compound  space group  functional  result
tetragonal intermetallic EuBi3  P4/mmm  DFT-LDA  maximum site-projected spin moment 7.016 μB
orthorhombic lutetium nickel silicide (Lu3Ni2Si3)  Cmcm  GGA-PBE  formation energy per atom -0.85 eV/atom